Computed values

TlTi$_6$O$_4$N$_4$ (space group P$\bar{1}$)
functional: DFT (r2SCAN)
net magnetization: 0.00 Bohr magnetons per atom

Ti$_3$Tl$_2$B$_4$ (space group P$\bar{3}$m1)
functional: DFT (r2SCAN)
calculated bandgap energy: 0.00 eV

BaCrO4 (space group Pnma)
functional: r²SCAN+U
G-modulus: 13 GPa
elastic modulus (E): 36 GPa

HfFeAl (space group P$\bar{6}$2m)
functional: DFT (r2SCAN)
heat of formation: -0.28 eV/atom